First-principles data

Crystal, System, Theory, Remark, ²H NMR quadrupolar coupling parameter C_Q [MHz], η_Q
In-Ga-O in the amorphous phase (In:Ga at. ratio 3:1), "H atom (neighbours Ga at 1.61 Å (which has 3 O), In at 1.87 Å (4 O); nearest O at 2.70 and 2.80 Å) at an O vacancy holding two H (charge +2; as one H on metal and a hydroxyl; the missing O was bonded to 1 In and 2 Ga; nearest metals In at 1.8 Å, Ga at 1.8 Å, Ga at 2.7 Å, Ga at 2.9 Å and Ga at 3.5 Å)", HSE06 on r²SCAN geometries, "such values missed their lab check, which had only other elements; a learned potential made the glass", 0.101, 0.14